Computed values

| crystal | space group | system | theory | remark | result |
|---|---|---|---|---|---|
| Ge3 Ru4 Ti1 | I4/mmm | scandium-on-titanium substitution, 1 of 4 replaced | DFT-r2SCAN | - | energy of substitution 0.00 eV |
| As1 Cu1 Li2 S4 | I-42m | oxygen-on-sulfur substitution, 1 of 20 replaced | DFT-HSE06 | - | unit cell dimension a 5.330 angstrom; cell length c 10.80 angstrom; ΔV/V (per-atom volumes) -1.297 % |
| Al2GeS | I-42d | - | DFT-HSE06 | - | computed VBM–CBM gap 1.79 eV |
| As1 Ga4 In3 Sb6 | Cm | germanium-on-antimony substitution (site 1 of 6), 1 of 18 replaced | DFT (LDA) | doubtful: it includes the strain energy of another functional's geometry | energy of substitution 0.45 eV |
| WMo2Al8 | C2/m | (100) surface, 9.0 Å film | DFT-HSE06 | - | DOS near E_F (about ±0.2 eV) 0.345 states/eV per atom |
| C1 Ge4 La4 N1 Sc4 | Cmmm | - | DFT-r2SCAN | - | theoretical density 5.511 g/cc; mean NN distance 2.561 angstrom; unit cell dimension a 6.294 angstrom; b lattice parameter 16.00 angstrom; cell length c 6.294 angstrom; average bond length from N to its 4 closest atoms 2.212 angstrom |
| TiRu2Si | Fm-3m | - | DFT-PBEsol | - | polycrystalline shear modulus in the Voigt-Reuss-Hill approximation 141.4 GPa; aggregate Young's modulus Y (VRH) 360.5 GPa; single-crystal elastic constant C11 489.9 GPa; single-crystal elastic constant C12 155.2 GPa; single-crystal elastic constant C44 126.2 GPa; ν_H 0.275 |
| NbMo2Al8 | C2/m | (100) surface, 9.1 Å film | DFT-r2SCAN | - | mean NN distance 2.625 angstrom; z_max − z_min of the slab's atomic positions 8.436 angstrom; shortest interatomic distance d_min 2.569 angstrom |